zinc-blende indium arsenide, Sb-on-In substitution (Sb_In), atoms exchanged with reservoirs of the pure elements
functional: r2SCAN+rVV10 with HSE06 band edges
remark: not checked against measurements
formation energy with the Fermi level at midgap: 1.32 eV
most stable charge state with the Fermi level at midgap: 2 e

wurtzite AlN [P63mc], interstitial W, with the pure elements as reservoirs
functional: r2SCAN with HSE06 band edges
remark: a lower state may be missing; an unsure finite-size correction; not checked against measurements
formation energy with the Fermi level at midgap: 10.53 eV
most stable charge state with the Fermi level at midgap: 2 e